{"formula": "Cu₃NbSe₄ (100) (P-43m) on top of LaSF (001) (P4/nmm)", "xc": "r2SCAN+rVV10 with HSE06 band edges", "valence offset (film less substrate) [eV]": 1.13, "conduction offset (film less substrate) [eV]": 0.93}
{"formula": "MoTe₂ (0001) (P6₃/mmc) on top of WS₂ (0001) (P6₃/mmc)", "xc": "r2SCAN+rVV10 with HSE06 band edges", "valence offset (film less substrate) [eV]": 0.16, "conduction offset (film less substrate) [eV]": -0.13}
{"formula": "GdNbO₄ (110) (C2/c) on top of Nd₂O₂Se (01-11) (P-3m1)", "xc": "r2SCAN+rVV10 with HSE06 band edges", "remark": "4f levels left out", "valence offset (film less substrate) [eV]": -2.18, "conduction offset (film less substrate) [eV]": 0.02}
{"formula": "AgGaS₂ (101) (I-42d) on top of Li₃TaO₄ (001) (C2/c)", "xc": "r2SCAN+rVV10 with HSE06 band edges", "valence offset (film less substrate) [eV]": 2.74, "conduction offset (film less substrate) [eV]": -1.14}
{"formula": "InAs (110) (F-43m) on top of ZnTe (110) (F-43m)", "xc": "r2SCAN+rVV10", "valence offset (film less substrate) [eV]": 0.01}
{"formula": "AlSb (110) (F-43m) on top of PtO₂ (010) (Pnnm)", "xc": "r2SCAN+rVV10 with HSE06 band edges", "valence offset (film less substrate) [eV]": 1.20, "conduction offset (film less substrate) [eV]": 0.64}
{"formula": "Pm-3m RbCaF3(110) on Pnma Sb2S3(100)", "xc": "r2SCAN+rVV10 with HSE06 band edges", "valence offset (film less substrate) [eV]": -3.89, "conduction offset (film less substrate) [eV]": 3.04}
{"formula": "SrIn₂P₂ (0001) (P6₃/mmc) on top of SrMg₂N₂ (0001) (P-3m1)", "xc": "r2SCAN+rVV10 with HSE06 band edges", "valence offset (film less substrate) [eV]": 1.03, "conduction offset (film less substrate) [eV]": -0.91}
{"formula": "SiSe₂ (110) (Ibam) on top of AgAlS₂ (101) (I-42d)", "xc": "r2SCAN+rVV10 with HSE06 band edges", "valence offset (film less substrate) [eV]": -0.33, "conduction offset (film less substrate) [eV]": -0.87}
{"formula": "Cs₂PtCl₆ (100) (Fm-3m) on top of HfO₂ (010) (Pbca)", "xc": "r2SCAN+rVV10 with HSE06 band edges", "valence offset (film less substrate) [eV]": 0.74, "conduction offset (film less substrate) [eV]": -2.12}
{"formula": "AlSb (110) (F-43m) on top of LaOS (201) (Cmce)", "xc": "r2SCAN+rVV10 with HSE06 band edges", "valence offset (film less substrate) [eV]": 1.18, "conduction offset (film less substrate) [eV]": 0.22}
{"formula": "F-43m AlP(100) on I-4 ZnGa2Se4(100)", "xc": "r2SCAN+rVV10 with HSE06 band edges", "valence offset (film less substrate) [eV]": -0.35, "conduction offset (film less substrate) [eV]": -0.51}